First-principles data

Compound, Space group, Case, Theory, Result
Nb8As3P5, Pmm2, "Ta substituting for Nb (site 8 of 8), 12.5% Ta", r²SCAN, a-axis lattice constant 3.372 Å; length of lattice vector b 3.387 Å; unit cell dimension c 23.18 Å; average distance from the impurity site to the 6 nearest atoms 2.598 Å; volume change per atom -0.157 %
cubic BaZrO3, -, "substitutional sodium impurity at the zirconium site (Na(Zr)), 1 out of 8", r²SCAN, a-axis lattice constant 4.218 Å; average distance from the impurity site to the 6 nearest atoms 2.208 Å; volume change per atom 0.902 %
CaV2O5, "P2_1/m, #11", "substitutional phosphorus impurity at the oxygen site (P(O)) (next to 3 V), 1 out of 20", HSE06, a-axis lattice constant 5.148 Å; length of lattice vector b 3.542 Å; unit cell dimension c 11.65 Å; average distance from the impurity site to the 3 nearest atoms 2.313 Å; volume change per atom 5.124 %
VRuCoSi3, "R3m, #160", -, r²SCAN, a-axis lattice constant 3.825 Å; unit cell dimension c 19.83 Å
Mg5Si3, I4/mcm, -, PBEsol, a-axis lattice constant 6.741 Å; unit cell dimension c 13.47 Å
T2-phase Ta5B2Ge, -, "substitutional aluminum impurity at the boron site (Al(B)), 25% Al substitution", r²SCAN, a-axis lattice constant 6.367 Å; unit cell dimension c 11.70 Å; mean nearest-neighbor distance dNN of the dopant site 2.244 Å; volume change per atom 4.660 %
La6Ru2Zn, "C2/m, #12", -, r²SCAN, a-axis lattice constant 10.50 Å; length of lattice vector b 5.290 Å; unit cell dimension c 9.243 Å
CuGaBr4, "I-4, #82", "substitutional tellurium impurity at the bromine site (Te(Br)), 1 out of 20", HSE06, a-axis lattice constant 6.097 Å; unit cell dimension c 10.61 Å; average distance from the impurity site to the 2 nearest atoms 2.515 Å; volume change per atom 0.910 %